cubic diamond (C), substitutional S complexed with substitutional Mg, lowest-energy configuration for each charge state by r2SCAN -> relaxation volume (charge state +1, electron reservoir at the VBM) 15.8 Å3, relaxation volume of the defect with charge +1, electron chemical potential at the CBM 16.6 Å3, rate of change of the formation energy with equibiaxial tensile strain in (001), charge +1, Fermi level at the top of the valence band -795 meV/%, strain sensitivity of the defect formation energy under [110] uniaxial tensile stress, signed minimum over orientations (q = +1, Fermi level at VBM) -532 meV/%, strain coefficient of the formation energy (tension positive) for uniaxial loading along [110] with free lateral relaxation, most positive over orientations, charge +1, Fermi level at EV -253 meV/%
fluorinated wurtzite ZnO(10-10), with 11.9 F per nm², N atom (bonded to 2 C and Si, and to Zn of the surface) of intact adsorbed SiMe3(NMe2), coverage 0.75 per nm² by PBEsol ΔSCF on r2SCAN+rVV10 geometries (remark: its lab check passed, but had no case like this; the surface is metastable, as it has a lower form; a bond of the surface opens) -> N 1s core-level binding energy (CLBE, from the surface's pre-adsorption vacuum level, aligned to one measured peak) 406.12 eV
free-standing graphene membrane with a 21.8° 5-7 tilt grain boundary and one Cl atom by rev-vdW-DF2 on r2SCAN+rVV10 geometries (remark: r2SCAN+rVV10 missed the one such barrier measured; bonds of the sheet break open; a lower site may be missing; the atom probably desorbs more easily than it passes; partly strain, at r2SCAN+rVV10's lattice constant) -> activation energy for crossing the sheet from the site where it lands 8.25 eV
surface-hydroxylated m-HfO2(-111) (2.3 OH_t and 2.3 OH_br per nm²), Cl atom (bonded to S, and to Hf of the surface) of intact adsorbed SOCl2, θ = 0.76 nm⁻² by HSE06 ΔSCF on r2SCAN+rVV10 geometries (remark: not checked against measurements; partly dissociated, with a bond stretched by over 18%; at best metastable, as a reacted form is lower) -> Cl 2p3/2 core-electron binding energy shift (ΔCEBE) relative to Cl bound to S in an isolated SOCl2 molecule -3.05 eV
amorphous mixed oxide of indium, gallium and zinc in the atomic proportions 2:1:3, In atom (bonded to 6 O; to 5 O without the defect; 2.54 Å from the defect) at interstitial H (charge -1; as a hydroxyl; nearest metals Zn at 2.1 Å, Zn at 2.3 Å, Zn at 2.4 Å, In at 2.5 Å and In at 2.7 Å) by HSE06 on r2SCAN geometries (remark: such values missed their lab check, which had only other elements; a learned potential made the glass; the structure isn't a minimum in HSE06; metals trap two of the electrons, and in HSE06 such forms are almost never as stable as charge +1; includes a lasting rearrangement of the glass) -> ¹¹⁵In quadrupolar coupling constant C_Q 243 MHz
tetragonal SrTiO3 (I4/mcm), substitutional Hg on the Ti site, charge -2, atom: Sr with 12 O at 2.59 to 3.02 Å, 3.3 Å from the defect by r2SCAN ΔSCF (remark: such values missed their lab check, which had only other elements) -> Sr 3d binding energy shift with respect to the pristine bulk 0.26 eV, initial-state component of the strontium 3d XPS chemical shift, referenced to the defect-free host 0.28 eV, core-hole screening component of the strontium 3d XPS chemical shift vs. the defect-free crystal -0.02 eV
gaseous ScH(OiPr)2, name: hydridodiisopropoxoscandium by binary-encounter-Bethe (BEB) theory on G0W0 levels//ωB97X-D3(BJ) (remark: not checked against measurements) -> electron-impact total ionization cross section (TICS) at 10 eV 0.139 Å², electron-impact total ionization cross section (TICS) at 12 eV 1.12 Å², electron-impact total ionization cross section (TICS) at 15 eV 3.58 Å², electron-impact total ionization cross section (TICS) at 20 eV 9.19 Å², electron-impact total ionization cross section (TICS) at 30 eV 17.2 Å², electron-impact total ionization cross section (TICS) at 50 eV 23.8 Å²
amorphous mixed oxide of indium, gallium and zinc in the atomic proportions 3:1:2, O atom (bonded to 2 In and 2 Zn; 3.80 Å from the defect) at an O vacancy holding two H (charge +2; as one H on metal and a hydroxyl; the missing O was bonded to 4 In; nearest metals In at 2.1 Å, In at 2.3 Å, In at 2.3 Å, In at 2.6 Å and Ga at 3.5 Å) by LAK on r2SCAN geometries (remark: such values missed their lab check; a learned potential made the glass) -> ¹⁷O quadrupole coupling C_Q (eQV_zz/h) 2.35 MHz
amorphous mixed oxide of indium, gallium and zinc in the atomic proportions 3:2:1, O atom (bonded to 2 In and 1 Ga; 3.95 Å from the defect) at an O vacancy holding two H (charge +2; as one H on metal and a hydroxyl; the missing O was bonded to 2 In and 2 Ga; nearest metals Ga at 1.7 Å, In at 2.3 Å, In at 2.4 Å, Ga at 2.6 Å and In at 3.5 Å) by r2SCAN (remark: not checked against measurements; a learned potential made the glass; without the cell's charged background, about 0.2 eV higher per unit of positive charge; with the core hole its sign may differ) -> O 1s BE shift (initial state only) vs. mean O BE of the defect-free film -0.57 eV, initial-state oxygen 1s core-electron binding energy minus that of the same atom without the defect 0.23 eV
Mo3Si (Pm-3n), unsupported 0.74-nm-thick nanosheet with (111) faces, made, atomic layers: 11, termination: Si on both faces by PBEsol on rescaled r2SCAN geometries (remark: not checked against measurements) -> energy per atom relative to the bulk crystal at 0 K (excess atoms referenced to diamond-structure Si) 0.690 eV per atom, surface energy per nominal area at 0 K (excess atoms referenced to diamond-cubic Si) 2.84 J/m²
TaSi2 (P6_222), vacancy-mediated migration of Y, replacing tantalum, with a tantalum-site vacancy as its partner by optB86b-vdW on r2SCAN geometries (remark: not checked against measurements; an upper bound; activation energies built on it missed their lab check) -> migration barrier Em (∥ [001]) 5.59 eV, Em (3D), upper bound 5.60 eV, maximum saddle-point energy of the dopant-moving jumps, with the lowest dopant–vacancy pair as zero 4.96 eV
polar orthorhombic (Pca21) Hf0.5Zr0.5O2 with Sr on 6.25% of the cation sites and W on 6.25% of the cation sites, stress-free, one quasi-random Hf14Zr14Sr2W2O64 cell by PBEsol -> ⟨ε^S⟩, static relative permittivity 27.0, εa at fixed strain (static, long axis) 23.1, static relative permittivity εr along the b axis at constant strain 30.3, static dielectric tensor component ε33 at fixed strain, with 3 along the polar axis c 27.7
reaction of the OH⁻ anion with Si(OH)2F–GeH3 (model compound for SiGe) that cleaves the Si–Ge linkage in water, extra explicit waters: 3, etchant: 1 M, mechanism: associative by PBE0-D3(BJ)/SMD//B3LYP-D4 (remark: this method missed its lab check; ωB97M-V's barriers for Ge and SiGe are far above those from measured etch rates) -> Gibbs energy of activation at 25 °C taken as the largest increase from the reactants or any preceding minimum 54.6 kJ/mol, lg(k/s⁻¹) per bond from Eyring theory at 25 °C and c(etchant) = 1 mol/L 3.2
a-Si3N4 with F and NH after structural rearrangement, one impact of a neutral 15 eV Ar atom, perpendicular incidence, path 1.77 Å from H lying 0.7 Å above the top and 1.30 Å from N lying at the top itself, slab temperature 0 K, depths referenced to the highest host atom, positive downward by r2SCAN molecular dynamics (remark: one trajectory, not a mean; a learned potential made the glass) -> projectile's kinetic energy 55.3 fs into the simulation 1.54 eV, projectile's kinetic energy 76.3 fs into the simulation 1.90 eV, projectile's kinetic energy 118.3 fs into the simulation 1.91 eV, projectile's kinetic energy 137.8 fs into the simulation 2.10 eV, projectile's kinetic energy 157.3 fs into the simulation 2.25 eV, projectile's kinetic energy 196.3 fs into the simulation 2.28 eV
amorphous mixed oxide of indium, gallium and zinc in the atomic proportions 1:4:1, O atom (bonded to 1 In and 2 Ga; to 3 Ga without the defect; 2.86 Å from the defect) at an O vacancy (charge +2; the missing O was bonded to 1 In and 2 Ga; nearest metals In at 1.8 Å, Ga at 2.2 Å, Ga at 2.5 Å, In at 3.2 Å and Ga at 3.5 Å) by HSE06 on r2SCAN geometries (remark: such values missed their lab check; a learned potential made the glass; includes a lasting rearrangement of the glass) -> ¹⁷O quadrupole coupling C_Q (eQV_zz/h) 6.35 MHz
α-cristobalite SiO2(101) with 4.9 single silanols per nm², band of the bend of HfH bonded to two Cl and two O (mixed with the motion of the slab's own bonds; Si-O stretch of OH bonded to Hf and Si; one mode per cell) at the reacting site after the step O-HfCl3* + H2 → O-HfHCl2* + HCl (earlier: HfCl4 binds at O-H and loses Cl as HCl), 1.6 nm² cell by rev-vdW-DF2 (remark: not checked against measurements; the product may have lower forms; less sure, as it couples to atoms that were held) -> IR intensity per cell with the field normal to the surface 96 km/mol
one fluorine atom introduced into the amorphous Ta50C25N25 structure, ensemble average over cells, no zero-point contribution by PBEsol on rescaled r2SCAN geometries (remark: not checked against measurements; an unconverged hop may be higher; for H in metallic glasses such barriers are mostly above the measured ones; a learned potential made the glass) -> overall activation barrier per atom for permeation from F2 in the gas phase -0.75 eV
amorphous mixed oxide of indium, gallium and zinc in the atomic proportions 2:3:1, In atom (with a share of the trapped electrons; neighbours O at 2.12, 2.18, 2.25 and 2.54 Å; nearest metal Zn at 3.33 Å; 2.82 Å from the defect) at interstitial H (charge -1; as a hydroxyl; nearest metals Ga at 2.3 Å, In at 2.7 Å, In at 2.8 Å, In at 3.1 Å and Ga at 3.2 Å) by r2SCAN (remark: a learned potential made the glass; it may ionize in a larger cell; metals trap two of the electrons, and in HSE06 such forms are almost never as stable as charge +1) -> excess s-electron population in the atomic sphere over that of the same atom in the absence of the defect 0.19
Pt in place of one Ni atom 2.0 Å below the ferromagnetic Ni(111) surface by rev-vdW-DF2 (remark: this method missed its lab check on pure metals) -> substitution energy ΔE_sub (Pt source: solid Pt, Ni sink: bulk ferromagnetic Ni) -0.02 eV, solute segregation energy (zero at the corresponding site 4.0 Å deep, negative where this site is more stable) 0.09 eV
Si(OCH3)4 + PH3 → CH3OSi(OCH3)(PH2)OCH3 + CH3OH (gas-phase protonolysis) by PW6B95-D3(BJ)//ωB97X-D3(BJ) (remark: the same calculation in ωB97M-V missed its lab check on activation energies) -> H(TS) − H(separated reactants) at 298 K on the singlet (S = 0) surface 202.1 kJ/mol
H interstitial (H_i) near the interface, o-HfO2(100) on a-Al2O3, at a depth of 0.7 Å inside orthorhombic HfO2 measured from interface 1, with 1 O bond(s) in the +1 charge state and 2 Hf bond(s) in the -1 charge state by HISS (remark: one site in one model; shallow levels aren't counted; its depth differs with its charge) -> thermodynamically stable charge state at EF = E_VBM of orthorhombic HfO2 1 e, lowest-formation-energy charge state at the CBM of orthorhombic HfO2 -1 e
silicon atom replacing selenium in a free-standing 1T-SnSe2 monolayer by rev-vdW-DF2 (remark: one charge is never the lowest in HSE06 (negative U); such values missed their lab check) -> (−1/−2) defect level above the top of the valence band 1.38 eV, (−1/−2) defect level below the bottom of the conduction band -0.67 eV, vacuum-aligned ε(-1/-2) -4.79 eV
Ti-site Au in amorphous TiB2, site average by PBEsol on r2SCAN geometries (remark: not checked against measurements; a learned potential made the glass; some hops don't start from their lowest state; some hops differ from the host atom's; sites were chosen for an easy hop of the host's atom) -> impurity–vacancy binding energy with a neighboring V_Ti (positive values mean attraction) 0.16 eV
reaction CH3NCH* → CH3N* + CH* on Al/Cu-terminated θ-CuAl2(101) by rev-vdW-DF2 (remark: this method missed its lab check; a lower path, on which other bonds change too, may exist) -> forward activation barrier from the adsorbed reactant 1.63 eV
elementary step Rh(hfac)(CO)2* → Rh(CF3C(O)CC(CF3)O)(CO)2* + H* on CH3-precovered Rh(111) (2.5 CH3/nm²), 1.57 nm² cell, hfac: hexafluoroacetylacetonate by optB88-vdW//rev-vdW-DF2 (remark: the same calculation in rev-vdW-DF2 missed its lab check on clean surfaces' barriers; the search may have missed a lower arrangement of the layer) -> forward activation barrier from the adsorbed reactant 1.38 eV, saddle-point energy with respect to the gaseous reactant -2.28 eV, transition-state energy relative to that on the clean surface, both referenced to the gas phase -0.36 eV
ScF3(100) at its fivefold site, reaction Sc* + 3 F* + 2 THF(g) → Sc vacancy + ScF3(THF)2(g) at a top Sc atom (originally bonded to 5 F), 1.62 nm² surface cell by rev-vdW-DF2//r2SCAN+rVV10 (remark: not checked against measurements; includes a rearrangement of the surface; the vacancy's form may be peculiar to r2SCAN+rVV10) -> overall ΔE per removed atom 2.76 eV
Ge(110), with one H on each top Ge atom, etch step (*Ge)(*GeH)2GeH + H(g) → Ge-H-Ge, with the radical bridging the two atoms whose bond has parted (H• breaking the Ge-Ge chain bond), 1.36 nm² cell by r2SCAN+rVV10 -> equilibrium length of the product's new Ge-H bond 1.73 Å
glassy HfOF2, ligand transfer F* + HCl → Cl* + HF, which hands Cl to a top Hf atom (originally bonded to 6 F), 1.39 nm² surface cell by transition-state theory on ωB97M-V//r2SCAN+rVV10 (remark: r2SCAN+rVV10 missed its lab check on barriers; one site of one small amorphous model; the barrier may be largely the molecule's release from another site; the products lie above the transition state) -> log10 of the pseudo-first-order rate constant in s⁻¹ per free site, from the gas at 1 Torr and 150 °C -0.2, log10 of the pseudo-first-order rate constant in s⁻¹ per free site, from the gas at 1 Torr and 250 °C 0.3, log10 of the pseudo-first-order rate constant in s⁻¹ per free site, from the gas at 1 Torr and 350 °C 0.7, log10(k/s⁻¹) from the adsorbed state at 150 °C 4.5, log10(k/s⁻¹) from the adsorbed state at 250 °C 6.1, log10(k/s⁻¹) from the adsorbed state at 350 °C 7.1
Ni3Si (Pm-3m), vacancy-mediated migration of Ga, substitutional on the Ni site, paired with a Ni vacancy, chemical potentials limited by the elemental phases or spontaneous vacancy formation, competing compounds neglected by RPBE on r2SCAN geometries (remark: the same calculation in r2SCAN missed its lab check; an upper bound; diffusion in real samples may be far faster) -> diffusion activation energy at the equilibrium vacancy concentration under Ni-rich conditions 2.11 eV, diffusion activation energy at the equilibrium vacancy concentration under Si-rich conditions 1.54 eV
the reaction Ni(EtCp)2(g) + Al(CH3)3(g) → NiAl(s) + 2 cyclo[C(CHCH3)CHCHCHCH](g) + 3/2 C2H4(g) + 5/2 H2(g) by ωB97M(2) with measured sublimation enthalpies and rev-vdW-DF2's formation energy of the solid (remark: the same calculation in ωB97M-V missed its lab check) -> ΔH_rxn(298 K) 2.73 eV
a bilayer of GaSe-type Ga2SSe (Se-Ga-Ga-S from the bottom) on GaSe in AbbA BccB stacking, sites lettered from the bottom, anions in capitals, strained to a common lattice by LDA (remark: not checked against measurements) -> van der Waals gap (distance between facing atomic planes) 3.124 Å, potential step ΔV (upper minus lower vacuum) -253.7 mV, interlayer shear mode (SM) frequency for rigid layers 14.2 cm⁻¹, out-of-plane rigid-layer mode frequency 25.6 cm⁻¹
alpha-Al2O3 (R-3c), substitutional Zr on the Al site complexed with substitutional La on the Al site, charge -1, spin 1, about C1 symmetry, nucleus: La with 8 O at 2.16 to 3.06 Å, part of the defect, 2.79 Å from the atom with the most spin by DD-PBE0 on HSE06 geometries -> ∫(ρ↑ − ρ↓) dV over the atom's Voronoi cell 0.280 electrons